Relaxed structures from a DFT study of these cases:
- pseudomorphic Mo on bare cubic TaN(100)
- Mo (Im-3m)

They can include metastable forms and reference structures, such as a clean host or a free molecule. Learned potentials proposed many of the starting structures, and made any amorphous part.

Whole layers (MoN3Ta3), relaxed in r2SCAN+rVV10 with the first 2 atoms held:
7
Lattice="3.1022 0 0 0 3.1022 0 0 0 26.5" pbc="T T F"
Ta 0 0 2
N 1.551 1.551 2
N 0.001 0.001 4.024
Ta 1.552 1.552 4.293
Ta 0.002 0.002 6.397
N 1.551 1.554 7.132
Mo 3.102 1.554 8.554

Whole layers (MoN3Ta3, net moment 0.7 μB), relaxed in r2SCAN+rVV10 with the first 2 atoms held:
7
Lattice="3.1022 0 0 0 3.1022 0 0 0 26.5" pbc="T T F"
Ta 0 0 2
N 1.551 1.551 2
Ta 1.186 1.186 4.094
N 2.726 2.726 4.362
N 1.185 1.185 6.323
Ta 2.74 2.74 6.644
Mo 1.151 1.151 8.406

Whole layers (MoN3Ta3, net moment 1.1 μB), relaxed in r2SCAN+rVV10 with the first 2 atoms held:
7
Lattice="3.1022 0 0 0 3.1022 0 0 0 26.5" pbc="T T F"
Ta 0 0 2
N 1.551 1.551 2
Ta 1.552 1.552 4.112
N 0.001 0.001 4.265
N 1.552 1.552 6.301
Ta 0.001 0.001 6.614
Mo 1.552 1.552 8.371

Whole layers (MoN3Ta3, net moment 0.7 μB), relaxed in r2SCAN+rVV10 with the first 2 atoms held:
7
Lattice="3.1022 0 0 0 3.1022 0 0 0 26.5" pbc="T T F"
Ta 0 0 2
N 1.551 1.551 2
Ta 1.916 1.916 4.094
N 0.376 0.376 4.361
N 1.917 1.917 6.323
Ta 0.362 0.362 6.644
Mo 1.95 1.95 8.406

Whole layers (MoN3Ta3), relaxed in PBEsol with the first 2 atoms held:
7
Lattice="3.1022 0 0 0 3.1022 0 0 0 26.5" pbc="T T F"
Ta 0 0 2
N 1.551 1.551 2
Ta 1.551 1.551 4.115
N 3.102 3.102 4.217
N 1.551 1.551 6.287
Ta 3.102 3.102 6.513
Mo 1.55 1.55 8.304

Whole layers (MoN3Ta3), relaxed in rev-vdW-DF2 with the first 2 atoms held:
7
Lattice="3.1022 0 0 0 3.1022 0 0 0 26.5" pbc="T T F"
Ta 0 0 2
N 1.551 1.551 2
Ta 1.556 1.556 4.131
N 0.006 0.006 4.265
N 1.557 1.557 6.332
Ta 0.006 0.006 6.6
Mo 1.558 1.558 8.394

Whole layers (MoN3Ta3), relaxed in RPBE with the first 2 atoms held:
7
Lattice="3.1022 0 0 0 3.1022 0 0 0 26.5" pbc="T T F"
Ta 0 0 2
N 1.551 1.551 2
Ta 1.922 1.922 4.235
N 0.384 0.384 4.703
N 1.936 1.936 6.61
Ta 0.385 0.385 6.933
Mo 1.946 1.946 8.749

Whole layers (Mo2N3Ta3), relaxed in r2SCAN+rVV10 with the first 2 atoms held:
8
Lattice="3.1022 0 0 0 3.1022 0 0 0 26.5" pbc="T T F"
Ta 0 0 2
N 1.551 1.551 2
Ta 1.953 1.953 4.12
N 0.412 0.412 4.494
N 1.944 1.944 6.398
Ta 0.389 0.389 6.714
Mo 1.949 1.949 8.588
Mo 0.4 0.4 9.984

Whole layers (Mo2N3Ta3), relaxed in PBEsol with the first 2 atoms held:
8
Lattice="3.1022 0 0 0 3.1022 0 0 0 26.5" pbc="T T F"
Ta 0 0 2
N 1.551 1.551 2
Ta 1.551 1.551 4.101
N 0 0 4.241
N 1.551 1.551 6.303
Ta 0 0 6.551
Mo 1.551 1.551 8.427
Mo 0 0 9.812

Whole layers (Mo2N3Ta3), relaxed in PBEsol with the first 2 atoms held:
8
Lattice="3.1022 0 0 0 3.1022 0 0 0 26.5" pbc="T T F"
Ta 0 0 2
N 1.551 1.551 2
Ta 1.888 1.888 4.078
N 0.347 0.347 4.328
N 1.861 1.861 6.305
Ta 0.304 0.304 6.572
Mo 1.871 1.871 8.448
Mo 0.322 0.322 9.833

Whole layers (Mo2N3Ta3), relaxed in rev-vdW-DF2 with the first 2 atoms held:
8
Lattice="3.1022 0 0 0 3.1022 0 0 0 26.5" pbc="T T F"
Ta 0 0 2
N 1.551 1.551 2
Ta 1.551 1.551 4.117
N 0 0 4.297
N 1.551 1.551 6.353
Ta 0 0 6.638
Mo 1.551 1.551 8.517
Mo 0 0 9.931

Whole layers (Mo2N3Ta3), relaxed in rev-vdW-DF2 with the first 2 atoms held:
8
Lattice="3.1022 0 0 0 3.1022 0 0 0 26.5" pbc="T T F"
Ta 0 0 2
N 1.551 1.551 2
Ta 1.936 1.936 4.212
N 0.394 0.394 4.702
N 1.932 1.932 6.561
Ta 0.377 0.377 6.871
Mo 1.934 1.934 8.771
Mo 0.386 0.386 10.176

Whole layers (Mo2N3Ta3), relaxed in RPBE with the first 2 atoms held:
8
Lattice="3.1022 0 0 0 3.1022 0 0 0 26.5" pbc="T T F"
Ta 0 0 2
N 1.551 1.551 2
Ta 1.551 1.551 4.137
N 0 0 4.369
N 1.551 1.551 6.433
Ta 0 0 6.747
Mo 1.551 1.551 8.64
Mo 0 0 10.081

Whole layers (Mo2N3Ta3), relaxed in RPBE with the first 2 atoms held:
8
Lattice="3.1022 0 0 0 3.1022 0 0 0 26.5" pbc="T T F"
Ta 0 0 2
N 1.551 1.551 2
Ta 1.898 1.898 4.268
N 0.345 0.345 4.843
N 1.891 1.891 6.715
Ta 0.338 0.338 7.028
Mo 1.891 1.891 8.959
Mo 0.343 0.343 10.385

Whole layers (Mo3N3Ta3, net moment 0.8 μB), relaxed in r2SCAN+rVV10 with the first 2 atoms held:
9
Lattice="3.1022 0 0 0 3.1022 0 0 0 26.5" pbc="T T F"
Ta 0 0 2
N 1.551 1.551 2
Ta 1.161 1.161 4.105
N 2.703 2.703 4.431
N 1.16 1.16 6.36
Ta 2.717 2.717 6.682
Mo 1.156 1.156 8.518
Mo 2.707 2.707 10.09
Mo 1.16 1.16 11.544

Whole layers (Mo3N3Ta3, net moment 0.8 μB), relaxed in r2SCAN+rVV10 with the first 2 atoms held:
9
Lattice="3.1022 0 0 0 3.1022 0 0 0 26.5" pbc="T T F"
Ta 0 0 2
N 1.551 1.551 2
Ta 1.94 1.94 4.105
N 0.398 0.398 4.43
N 1.941 1.941 6.359
Ta 0.385 0.385 6.68
Mo 1.946 1.946 8.517
Mo 0.395 0.395 10.088
Mo 1.943 1.943 11.542

Whole layers (Mo3N3Ta3), relaxed in PBEsol with the first 2 atoms held:
9
Lattice="3.1022 0 0 0 3.1022 0 0 0 26.5" pbc="T T F"
Ta 0 0 2
N 1.551 1.551 2
Ta 1.549 1.549 4.105
N 3.1 3.1 4.244
N 1.547 1.547 6.295
Ta 3.098 3.098 6.554
Mo 1.544 1.544 8.401
Mo 3.095 3.095 9.97
Mo 1.543 1.543 11.399

Whole layers (Mo3N3Ta3), relaxed in rev-vdW-DF2 with the first 2 atoms held:
9
Lattice="3.1022 0 0 0 3.1022 0 0 0 26.5" pbc="T T F"
Ta 0 0 2
N 1.551 1.551 2
Ta 1.551 1.551 4.124
N 0 0 4.293
N 1.551 1.551 6.343
Ta 0 0 6.631
Mo 1.551 1.551 8.484
Mo 0 0 10.072
Mo 1.551 1.551 11.524

Whole layers (Mo3N3Ta3), relaxed in rev-vdW-DF2 with the first 2 atoms held:
9
Lattice="3.1022 0 0 0 3.1022 0 0 0 26.5" pbc="T T F"
Ta 0 0 2
N 1.551 1.551 2
Ta 1.9 1.9 4.12
N 0.358 0.358 4.414
N 1.902 1.902 6.376
Ta 0.346 0.346 6.678
Mo 1.908 1.908 8.53
Mo 0.356 0.356 10.109
Mo 1.906 1.906 11.565

Whole layers (Mo3N3Ta3), relaxed in RPBE with the first 2 atoms held:
9
Lattice="3.1022 0 0 0 3.1022 0 0 0 26.5" pbc="T T F"
Ta 0 0 2
N 1.551 1.551 2
Ta 1.551 1.551 4.142
N 0 0 4.353
N 1.551 1.551 6.416
Ta 0 0 6.725
Mo 1.551 1.551 8.595
Mo 0 0 10.207
Mo 1.551 1.551 11.683

Whole layers (Mo3N3Ta3), relaxed in RPBE with the first 2 atoms held:
9
Lattice="3.1022 0 0 0 3.1022 0 0 0 26.5" pbc="T T F"
Ta 0 0 2
N 1.551 1.551 2
Ta 1.911 1.911 4.259
N 0.364 0.364 4.799
N 1.916 1.916 6.683
Ta 0.362 0.362 6.997
Mo 1.915 1.915 8.89
Mo 0.364 0.364 10.477
Mo 1.909 1.909 11.97
